| compound | case | theory | remark | result |
|---|---|---|---|---|
| amorphous GaZnO_x (Ga/Zn = 1/1) | O atom (bonded to 2 Ga and 1 Zn; 2.50 Å from the defect) at an O vacancy holding one H (charge -1; as H on metal; the missing O was bonded to 1 Ga and 3 Zn; nearest metals Zn at 1.7 Å, Ga at 1.7 Å, Zn at 1.8 Å, Zn at 2.1 Å and Zn at 3.7 Å) | DFT-r2SCAN | such values missed their lab check; a learned potential made the glass; it may ionize in a larger cell; metals trap two of the electrons | ¹⁷O quadrupole coupling C_Q (eQV_zz/h) -5.46 MHz; asymmetry η$_Q$ of the quadrupole coupling tensor 0.68 |
| amorphous 5:1:6 indium-gallium-zinc oxide | O atom (bonded to 2 In and 2 Zn; 3.84 Å from the defect) at an O vacancy (charge +2; the missing O was bonded to 2 In and 2 Zn; nearest metals Zn at 2.1 Å, In at 2.2 Å, In at 2.3 Å, Zn at 2.4 Å and Zn at 3.2 Å) | DFT-r2SCAN | such values missed their lab check; a learned potential made the glass | ¹⁷O quadrupole coupling C_Q (eQV_zz/h) 2.82 MHz; asymmetry η$_Q$ of the quadrupole coupling tensor 0.64 |
| amorphous 2:3:1 indium-gallium-zinc oxide | O atom (bonded to 2 In and 1 Zn at 1.95 to 2.08 Å), non-defective cell, melt-quench realization 7 | LAK on r2SCAN geometries | such values missed their lab check; a learned potential made the glass | ¹⁷O quadrupole coupling C_Q (eQV_zz/h) 4.83 MHz |
| amorphous In-Ga-Zn oxide (In:Ga:Zn = 3:1:2) | O atom (bonded to 1 In, 1 Ga and 1 Zn; to 3 In and 1 Zn without the defect; 3.02 Å from the defect) at an O vacancy holding one H (charge -1; as H on metal; the missing O was bonded to 1 In and 3 Zn; nearest metals Zn at 1.7 Å, Zn at 1.9 Å, In at 2.0 Å, Zn at 2.1 Å and Zn at 3.3 Å) | HSE06 on r2SCAN geometries | such values missed their lab check; a learned potential made the glass; it may ionize in a larger cell; metals trap two of the electrons, and in HSE06 such forms are almost never as stable as charge +1 | ¹⁷O quadrupole coupling C_Q (eQV_zz/h) 3.89 MHz |